{"formula": "hydrogenated amorphous silicon, with 10% H (modelled as H12Si108)", "case": "reaction Si-H + CH3OH → Si-OCH3 + H2 of one molecule with one Si-H bond, at one 1.49 Å bond picked for a low product, with the attacked Si bonded to 1 H and 3 Si, and the leaving H to 1 Si", "xc": "PBE0-D3(BJ) on r2SCAN+rVV10 geometries", "remark": "a learned potential made the glass", "calculated E_LUMO − E_HOMO at Γ for the starting cell without the molecule [eV]": 2.23, "calculated Eg (supercell, Γ, pre-reaction complex) [eV]": 2.23, "calculated transition-state band gap at Γ [eV]": 2.23, "calculated HOMO–LUMO gap of the product cell at Γ [eV]": 2.22}